Simulation summary

formula, symmetry, method, result, experimental value
CdMoBr6, P312, r²SCAN+rVV10, volume per atom 29.3 Å³/atom, -
cubic GeTe, Fm-3m, PBE, formation energy from the elements -0.07 eV/atom, GeTe (R3m): formation enthalpy = -0.169 eV/atom (298 K)
Na3AlH6, Fm-3m, HSE06, theoretical lowest direct bandgap 3.83 eV; ρ_calc 1.48 g/cm3; energy relative to the most stable decomposition products 35 meV atom⁻¹, Na3AlH6 (P21/c): density = 1.455 g/cm³
Ba3La2Al2O8(O2), I4/mmm, r²SCAN, magnetic moment 0.00 Bohr magnetons per atom, -